DFT results

Within r2SCAN+rVV10, TaWS2Se2 (R3m) is found to have a density of states N(E) averaged over approximately E_F ± 0.4 eV of 0.344 states/eV per atom.
A neutral Y-on-In antisite in Y3InN2 (P63/mmc) (36-atom cell) was studied in HSE06, where its density of states N(E) averaged over approximately E_F ± 0.4 eV equals 0.399 states/eV per atom.